Calculated properties

| Crystal | Symmetry | System | Theory | Result |
|---|---|---|---|---|
| Zn8S5Se2Te | P3m1 | +1.5% biaxial strain in the (0001) plane, other dimensions held | Stillinger-Weber (force field) | strain energy Es 7.028 meV atom⁻¹; mean biaxial stress (tension positive) 3.327 GPa |
| Al5P2As3 | I-4m2, No. 119 | at 1 gigapascals | HLE17 | energy at which optical absorption first reaches 10 per micrometre 3.618 eV; 589 nm reflectivity 23.43 %; 589 nm refractive index 2.877; optical extinction coefficient at a wavelength of 589 nm 0.000; 193 nm refractive index 1.878; optical extinction coefficient at a wavelength of 193 nm 2.818 |
| Zn3Mg2O5 | Imm2, No. 44 | -3% (001) biaxial strain | rigid-ion Morse (force field) | volume 11.7 A^3/atom |
| C24H22N2O4 | P-1, No. 2 | - | GLLB-SC | calculated minimum direct energy gap 2.830 eV |
| TlZr5 | Cmmm, No. 65 | +0.8% (010) biaxial strain | OFR2 | density of electronic states g(E) within roughly 0.2 eV on either side of the Fermi level 1.197 states/eV per atom |
| Sc2AsTe | P63/mmc, No. 194 | - | DFT-PBEsol | elastic stiffness c33 140.9 GPa; elastic stiffness c44 73.47 GPa; Poisson's ratio (Voigt–Reuss–Hill average) 0.234; polycrystalline longitudinal sound velocity 5.275 km/s; aggregate shear-wave velocity VS 3.110 km/s; elastic Debye temperature θD 366.3 K |
| GaY3O6 | Cmc21, No. 36 | - | HLE17 | median optical excitation energy 9.519 eV |
| Bi2Pb2S3Po2 | P-3m1, No. 164 | - | DFT (LDA) | calculated band gap Eg 0.16 eV |